{"compound": "In₄CN₃", "space_group": "Pm-3m, no. 221", "system": "neutral interstitial nitrogen (Nᵢ), relative to the pure elements, supercell of 32 atoms", "method": "SevenNet-l3i5 (machine-learned potential)", "formation energy [eV]": -0.86}
{"compound": "TiSiC₂", "space_group": "P6₃mc, no. 186", "system": "neutral silicon-on-carbon antisite (Si(C)) (next to 3 Si and 1 Ti), relative to the pure elements, supercell of 32 atoms", "method": "PBEsol", "remark": "doubtful: it includes the strain energy of another functional's geometry", "formation energy [eV]": 1.55}
{"compound": "AlNbO₄", "space_group": "Pbcn, no. 60", "system": "neutral vacant oxygen site (Vac(O)) (next to 1 Al and 2 Nb), relative to the pure elements, supercell of 48 atoms", "method": "MACE-MPA-0 (machine-learned potential)", "formation energy [eV]": 3.24}
{"compound": "Se₅S", "space_group": "C2, no. 5", "system": "neutral vacant selenium site (Vac(Se)) (site 3 of 3), Se-rich limit, 36-atom supercell", "method": "PET-OMat-S+D3(BJ) (machine-learned potential)", "formation energy [eV]": 1.13}
{"compound": "Hf₂Ti₂CN₃", "space_group": "R3m, no. 160", "system": "neutral vacant titanium site (Vac(Ti)) (next to 3 C and 3 N), relative to the pure elements, supercell of 32 atoms", "method": "LDA", "remark": "doubtful: it includes the strain energy of another functional's geometry", "formation energy [eV]": 6.13}
{"compound": "Al2AsP", "space_group": "P-4m2", "system": "neutral P vacancy, 64-atom cell, from the pure elements", "method": "MACE-MPA-0+D3(BJ) (machine-learned potential)", "formation energy [eV]": 3.64}
{"compound": "Sn₄SSeTe₂", "space_group": "P2/m, no. 10", "system": "neutral sulfur-on-selenium antisite (S(Se)), (001) biaxial strain ε = -1.5% (indexed on the ordered crystal's axes), 32 atoms per cell, elemental reference states", "method": "MACE-MPA-0 (machine-learned potential)", "formation energy [eV]": 0.07}
{"compound": "HfZrSi₂O₈", "space_group": "I-4m2, no. 119", "system": "neutral interstitial hydrogen (Hᵢ), relative to the pure elements, supercell of 36 atoms", "method": "PET-OMat-S (machine-learned potential)", "formation energy [eV]": 0.91}
{"compound": "Sn3SiGe4", "space_group": "Cm", "system": "neutral Sn vacancy (site 2 of 3), 32-atom cell, from the pure elements", "method": "PET-OMat-S (machine-learned potential)", "formation energy [eV]": 1.94}
{"compound": "PbGeSi₄", "space_group": "P3m1, no. 156", "system": "neutral vacant silicon site (Vac(Si)) (site 1 of 4), relative to the pure elements, supercell of 24 atoms", "method": "r²SCAN", "formation energy [eV]": 2.49}
{"compound": "zinc-blende GaSb", "space_group": "F-43m, no. 216", "system": "neutral vacant gallium site (Vac(Ga)), Sb-rich limit, 32-atom supercell", "method": "PBE", "remark": "doubtful", "formation energy [eV]": 1.24}
{"compound": "GeSi₄", "space_group": "R3m, no. 160", "system": "neutral vacant germanium site (Vac(Ge)) (site 1 of 2), Si-rich limit, 30-atom supercell", "method": "SevenNet-0 (machine-learned potential)", "formation energy [eV]": 2.28}
{"compound": "K₃NbO₈", "space_group": "I-42m, no. 121", "system": "neutral vacant potassium site (Vac(K)) (12-fold site), relative to the pure elements, supercell of 24 atoms", "method": "r2SCAN+D3(BJ)", "formation energy [eV]": 4.76}
{"compound": "ZrTiHf2C2N2", "space_group": "P4/mmm", "system": "neutral C vacancy, 32-atom cell, from the pure elements", "method": "r²SCAN", "formation energy [eV]": 1.97}
{"compound": "BiSbTe₃", "system": "neutral antimony-on-tellurium antisite (Sb(Te)) (next to 4 Bi and 2 Sb) in a sheet, relative to the pure elements, supercell of 20 atoms", "method": "PET-OMat-S+D3(BJ) (machine-learned potential)", "formation energy [eV]": 1.06}
{"compound": "MgZnO₂", "space_group": "P3m1, no. 156", "system": "neutral vacant oxygen site (Vac(O)) (next to 1 Mg and 3 Zn), relative to the pure elements, supercell of 36 atoms", "method": "PBEsol", "formation energy [eV]": 4.34}
{"compound": "hexagonal graphite (C)", "system": "neutral vacancy (Vac(C)) (site 2 of 2), relative to the pure elements, supercell of 36 atoms", "method": "SCAN", "remark": "doubtful: it includes the strain energy of another functional's geometry", "formation energy [eV]": 7.46}
{"compound": "NbWV₂O₈", "space_group": "Cmm2, no. 35", "system": "neutral tungsten-on-vanadium antisite (W(V)) (site 1 of 2), relative to the pure elements, supercell of 24 atoms", "method": "PBEsol", "remark": "doubtful", "formation energy [eV]": 1.60}
{"compound": "Ba₃HfNb₂O₉", "space_group": "P4/mmm, no. 123", "system": "neutral vacant oxygen site (Vac(O)) (site 4 of 4), relative to the pure elements, supercell of 30 atoms", "method": "r²SCAN", "formation energy [eV]": 7.11}
{"compound": "GaAl₂BAs₄", "space_group": "Pm, no. 6", "system": "neutral vacant gallium site (Vac(Ga)), relative to the pure elements, supercell of 32 atoms", "method": "PBE+D3", "remark": "doubtful: it includes the strain energy of another functional's geometry", "formation energy [eV]": 2.72}
{"compound": "In₂Ga₂Se₃Te", "space_group": "P3m1, no. 156", "system": "neutral vacant tellurium site (Vac(Te)), (0001) biaxial strain ε = -3% (indexed on the ordered crystal's axes), 32 atoms per cell, elemental reference states", "method": "PBE+D3(BJ)", "formation energy [eV]": 0.45}
{"compound": "rock-salt ScN", "system": "neutral interstitial fluorine (Fᵢ), N-rich limit, 32-atom supercell", "method": "SevenNet-0 (machine-learned potential)", "formation energy [eV]": -0.43}
{"compound": "anatase-type ZrO₂", "system": "neutral vacant zirconium site (Vac(Zr)), O-rich limit, 30-atom supercell", "method": "LAK", "remark": "doubtful: it includes the strain energy of another functional's geometry", "formation energy [eV]": 7.16}
{"compound": "BiSb₃SeTe₅", "space_group": "Cm, no. 8", "system": "neutral vacant antimony site (Vac(Sb)) (site 2 of 3), relative to the pure elements, supercell of 30 atoms", "method": "PBE+D3(BJ)", "formation energy [eV]": 2.05}